Simulation summary

Calculations on MgZn2P2 (space group P-3m1, #164) with r2SCAN+rVV10 yield a shear elastic modulus of 45 GPa and a modulus of elasticity of 115 GPa.
Calculations on Hf2(PO4)2(SO4) (space group Pc, #7) with r2SCAN+rVV10 yield a cell volume per atom of 14.2 A^3/atom.